When YCu7O12 (space group Im-3, no. 204) is calculated with r2SCAN shifted to the HSE06 gap, the refractive index at long wavelengths is 3.70, the electronic permittivity is 13.7, the refractive index at 589 nm is 7.18, the onset of direct absorption at 1 per μm is 2.06 eV, the theoretical onset above band gap is 0.18 eV and the onset of direct absorption at 10 per μm is 2.10 eV.

We ran r2SCAN shifted to the HSE06 gap on KHgInF6 (space group P-31c) and found that its onset of direct absorption at 1 per μm is 5.66 eV, its theoretical onset above band gap is 0.71 eV, its onset of direct absorption at 10 per μm is 6.56 eV, its direct absorption at 589 nm is 0.00 per μm and its efficiency of an ideal solar cell 0.5 μm thick by direct absorption is 0.0 %.

We ran r2SCAN+rVV10 on C10H8Cl2MnN2 (space group Pban, no. 50) and found that its bulk modulus is 27 GPa.

When Ru2ZrIn (space group P4/mmm, no. 123) is calculated with r2SCAN, the mean interband ε2 from 800 to 2500 nm is 15.

When Y3Mg2Ir2PdZn (space group Amm2, no. 38) is calculated with r2SCAN, the permittivity at 633 nm (ε1) is -6.2 and the permittivity at 633 nm (ε2) is 18.

When Mn2NiGaC (space group P4/mmm, no. 123) is calculated with r2SCAN, the volume is 11.7 Å³ per atom.

When Fe3GaN (space group Cmcm, no. 63) is calculated with r2SCAN, the energy of formation is -0.04 eV per atom.

We ran r2SCAN on the 99Ru Mössbauer spectrum of Y4RuCu2Zn (space group R-3m) and found that its isomer shift against Ru metal (Ru) is 0.11 mm/s, its quadrupole coupling (Ru) is 0.17 mm/s, its field gradient Vzz (Ru) is 2.15 ×10²¹ V/m² and its field gradient's asymmetry (Ru) is 0.00.